Calculated properties

## La2Pt2In in P4/mbm
GGA-PBEsol results
remark: doubtful
density of states within about 0.2 eV of the Fermi level: 0.563 states/eV per atom